Computed values

InAsO4 (space group Cmcm, #63) by DFT-HSE06 -> calculated largest spacing between adjacent energy levels near the Fermi level 3.521 eV, calculated energy of the lowest unoccupied state relative to the highest occupied state 3.521 eV